Computed values

Calculations on the reaction Ni(CH3C(CH2)CH3)Cl* → NiCl* + CH3C(CH2)CH3* on Al/Ni-terminated NiAl(110) with optB88-vdW//rev-vdW-DF2 (remark: this method puts whole depositions too far uphill) yield a reaction energy with each species adsorbed separately of 0.69 eV.
Calculations on a coherent, periodic multilayer of rock-salt-type MgO and CaO with layers parallel to (110) (repeat unit of 1 then 1 cation planes, zero applied stress, space group P4/mmm, axes a ≤ b of the pseudocubic cell) with LDA (remark: the same calculation in PBEsol on the r2SCAN+rVV10 structure missed its lab check) yield a high-frequency dielectric constant along a of 3.68, an optical dielectric constant along the b axis of 3.68 and a high-frequency dielectric constant along c of 3.64.